Benchmark for cubic CaTiO3 (Pm-3m)

Lattice constant a. Calculations give 3.842 Å with PBE0, 3.845 Å with SCAN, 3.89 Å with rVV10, 3.844 Å with DFT-PBEsol, 3.848 Å with vdW-DF-cx, 3.842 Å with DFT-HSE06, 3.827 Å with r²SCAN0, 3.857 Å with optB86b-vdW, 3.866 Å with optB88-vdW, 3.853 Å with MS2, 3.852 Å with DFT-r2SCAN, 3.882 Å with DFT-PBE, 3.856 Å with PBE+D3 and 3.808 Å with DFT (LDA). Measurements give 3.81 Å (E2_1 (perovskite type)), 3.85 Å (cubic perovskite, pseudocubic) and 3.897 Å (cubic perovskite, high-temperature phase, above about 1400 C).